* hydrogen-transfer step NH3* + Me-amd* → NH2* + HMe-amd* over Ni(111), HMe-amd: N,N'-dimethylacetamidine, Me-amd: N,N'-dimethylacetamidinate: rev-vdW-DF2 N-H distance in the transition state (breaking bond) 1.45 Å, N-H distance in the transition state (forming bond) 1.19 Å, magnitude of the transition state's imaginary frequency (rigid slab) 653 cm-1, net Bader charge on the adsorbate in the transition state -0.63 e, zero-point correction to the forward barrier -0.14 eV
* reaction NH3* + F* → NH2* + HF* on the Mo(110) surface: harmonic transition-state theory on optB88-vdW//rev-vdW-DF2 (remark: the same calculation in rev-vdW-DF2 missed its lab check on barriers) log10 of the forward rate constant in s⁻¹ (200 °C, per site at unit coverages) 2.1, log10 of the forward rate constant in s⁻¹ (300 °C, per site at unit coverages) 3.9, log10 of the forward rate constant in s⁻¹ (400 °C, per site at unit coverages) 5.1, log10 of the backward rate constant in s⁻¹ (300 °C, per site at unit coverages) 10.8
* gaseous AsOCl2, name: dichlorooxoarsenic: ωB97M-V//ωB97X-D3(BJ) (remark: spin-contaminated) change in the cation's energy on relaxing from the neutral's geometry -1.09 eV
* CH3C(C)CCH3* → CH3C(C)CCH2* + H* on Ru/Si-terminated RuSi(110) with the CsCl structure: optB88-vdW//rev-vdW-DF2 (remark: the same calculation in rev-vdW-DF2 missed its lab check) activation barrier from the adsorbed reactant 0.87 eV
* the gas-phase dissociation TaCl4(NHtBu)⁻ → TaCl4⁻ + NHtBu: ωB97M-V//ωB97X-D3(BJ) (remark: not checked against measurements; a ground state's spin is unsure) dissociation energy at 0 K 3.76 eV
* gallium zinc oxide (amorphous, 1 Ga per 5 Zn), O atom (bonded to 4 Zn; 3.01 Å from the defect) at an O vacancy holding two H (charge +2; as one H on metal and a hydroxyl; the missing O was bonded to 4 Zn; nearest metals Zn at 2.1 Å, Zn at 2.2 Å, Zn at 2.3 Å, Zn at 2.8 Å and Zn at 3.7 Å): LAK on r²SCAN geometries (remark: such values missed their lab check; a learned potential made the glass) quadrupole coupling C_Q of ¹⁷O -2.45 MHz
* β-Si3N4, As_N, on the N site with 3 Si neighbours at a mean 1.74 Å, net spin 0 μB at charge -2 and 1 μB at charge -3: HSE06 (remark: it has rearranged away from the named sites; one charge is never the lowest (negative U); such values missed their lab check) relaxation energy (charge -2, from the geometry of charge -3) 1.08 eV, Huang Rhys factor (charge -2, from the geometry of charge -3) 43, effective phonon energy (charge -2, along the -2/-3 configuration coordinate) 21 meV, relaxation energy (charge -3, from the geometry of charge -2) 1.16 eV, Huang Rhys factor (charge -3, from the geometry of charge -2) 42, effective phonon energy (charge -3, along the -2/-3 configuration coordinate) 24 meV
* cluster of 4 W atoms on the bare AlN(10-10) surface, unreacted with the surface: r²SCAN+rVV10 (remark: this method missed its lab check) energy of the heaped or upright form less the flat-lying form 0.67 eV
* gaseous HfMe⁺, singlet, cation of: methylhafnium: ωB97X-D3(BJ) Hf-C distance 2.086 Å
* amorphous Al2O3 surface with an OH density of 7.2 nm⁻², bis(ethylcyclopentadienyl)ruthenium adsorbed on a full inhibitor layer of ethanol (bound by EtOH + OH* → C2H5O* + H2O; 5.4 per nm²), less one molecule per cell,, 1.11 nm² cell: HSE06-D3(BJ)//r²SCAN+rVV10 (remark: not checked against measurements; one patch of a glass that a learned potential made; the slab has a lower form) molecular adsorption energy (negative if bound) -0.90 eV
* gas-phase reaction AlH2Br → AlHBr + H: ωB97M(2)//PBE0-D3(BJ) (remark: not checked against measurements) bond dissociation enthalpy at 298 K 350.1 kJ/mol
* Cu (Fm-3m, No. 225), (111) cleavage with S replacing Cu atoms at the fracture plane, 4.52 S per nm² or 1 per 4 primitive cells of the plane, neutral cell, cut between atomic planes 2.06 Å apart, with S on the relaxed surface after cleaving: r²SCAN Bader charge of S -0.74 e, shortest S-Cu distance 2.525 Å, height of S above the outermost host atom 0.32 Å
* interstitial H near the interface of amorphous SiO2 on amorphous InGaZnO4, 1.5 Å into the amorphous SiO2 from interface 1, bonded to 1 O at charge +1, bonded to 1 In + 1 Zn at charge -1, Fermi level at the VBM of amorphous InGaZnO4, against H2 molecules: HISS (remark: one site in one model; not checked against measurements) formation energy (charge +1) -4.56 eV
* β-Ga2O3, V_Ga, charge +2, spin 3/2, on the Ga site with 4 O at a mean 1.84 Å, about C1 symmetry, nucleus: Ga with 6 O at 1.85 to 2.22 Å, part of the defect, 3.5 Å from the atom with the most spin: PBEsol on HSE06 geometries (remark: a lower, rearranged state exists; the state is in doubt; the ground state is unsure; the isotropic part lacks core polarization) isotropic ⁶⁹Ga hyperfine coupling a -27.9 MHz, axial ⁶⁹Ga hyperfine coupling b (A∥ = a + 2b) -0.26 MHz
* clean (100)-oriented TiN surface, reaction W(CO)6 → W(CO)5* + CO* at a full inhibitor layer of butanethiol (bound by BuSH → C4H9S* + ½ H2; 5.6 per nm²), 1.78 nm² cell, gas at 10 Pa: transition-state theory on r²SCAN+rVV10 (remark: not checked against measurements; from a constrained structure, not a true saddle; its electronic state is in doubt; the final products' energy is unknown; the inhibitors move aside, over an unknown barrier; the reference layer relaxed to a lower form; with estimated vibrations) log10 of the net rate per site in s⁻¹, ignoring competing reactions (150 °C) -62.7, log10 of the net rate per site in s⁻¹, ignoring competing reactions (250 °C) -51.1, log10 of the net rate per site in s⁻¹, ignoring competing reactions (350 °C) -43.2
* isolated neutral Na–As diatomic system, lowest electronic state found, classical scattering by the repulsive part of the potential, by centre-of-mass energy: scalar-relativistic CCSD(T) (remark: not checked against measurements) momentum-transfer cross section (at 100 eV) 2.90 Å², momentum-transfer cross section (at 300 eV) 1.72 Å², momentum-transfer cross section (at 1000 eV) 0.838 Å², momentum-transfer cross section (at 3000 eV) 0.381 Å²
* Zr3O (R-3c, No. 167), r2SCAN structure: r²SCAN + Boltzmann transport with a constant relaxation time (remark: this method missed its lab check on Hall coefficients for a constant mean free path; a component's sign depends on the scattering that is assumed; so anisotropic that a polycrystal's value can lie far from the mean) ordinary weak-field Hall coefficient at 295 K (negative if electron-like) (field along a) -10.6 ×10⁻¹⁰ m³/C, ordinary weak-field Hall coefficient at 295 K (negative if electron-like) (field along c) -7.41 ×10⁻¹⁰ m³/C, ordinary weak-field Hall coefficient at 295 K (negative if electron-like) (averaged over directions) -9.54 ×10⁻¹⁰ m³/C
* CH3C(CH2)CH3 adsorbed on Rh(111): r²SCAN+rVV10//rev-vdW-DF2 (remark: the same calculation in rev-vdW-DF2 missed its lab check; the slab's lower magnetic state isn't used) adsorption energy (negative if bound) -1.62 eV, formation energy (against CH4(g) and H2(g)) 2.08 eV
* the first transition state in the aqueous cleavage of the In-O bond of In(OH)2(H2O)-OSn(OH)3 (a cluster model of an oxide of In, Ga, Zn or Sn, such as IGZO or ITO) by HF, 3 further explicit waters, etchant at 1 mol/L, a path on which the metal first binds the new group; at this point: In-F forms: B3LYP-D4/C-PCM In-O distance (bond to the leaving group) 2.173 Å, magnitude of the imaginary frequency 105 cm-1, In-F distance (forming bond) 2.926 Å, angle between the forming bond and the bond to the leaving group 98 degrees
* gaseous BMe3(AsH3), name: (arsine)trimethylboron: binary-encounter-Bethe (BEB) theory on Hartree-Fock orbitals with an ωB97M-V threshold (remark: not checked against measurements) peak total electron-impact ionization cross section 15.9 Å², electron energy at the peak of the ionization cross section 68 eV
* monoclinic HfO2, Mn_Hf, net spin 3 μB at charge 0 and 4 μB at charge -1: HSE06 (remark: such barriers missed their lab check, and real ones can be far lower) Marcus capture barrier (electron capture at charge 0) 1.21 eV
* single NbOCl2 sheet adopting the NbOI2 crystal structure, at -2% strain along the halogen-bridged axis with the other axis held, uniform polarization reversal at fixed lattice: r²SCAN (remark: not checked against measurements) switching barrier 32.41 meV per 8-atom cell
* gas-phase reaction Y(MeCp)3 + HF → Y(MeCp)2F + MeCpH: r²SCAN-D4//PBE0-D3(BJ) (remark: not checked against measurements) reaction enthalpy at 298 K -56.0 kJ/mol
* B1 MgO, Mn_Mg, charge +2, 3 unpaired electrons, no free-carrier scattering, 1e20 defects/cm³: r²SCAN + T-matrix and Boltzmann transport (remark: this method missed its lab check on dopants that give free carriers; the defect's scattering is probably a little low; leaves out scattering by the defect's spin or reorientation) lattice thermal conductivity at 300 K (free paths limited by boundaries to 20 nm) 16.9 W/(m K), lattice thermal conductivity at 300 K (free paths limited by boundaries to 100 nm) 26.8 W/(m K), lattice thermal conductivity at 300 K (free paths limited by boundaries to 1000 nm) 36.2 W/(m K)